DFT results

Calculations on trigonal Bi1 In1 S1 Se2 (P3m1) with rev-vdW-DF2 (remark: doubtful) yield a CBM effective mass of 0.16 m_0.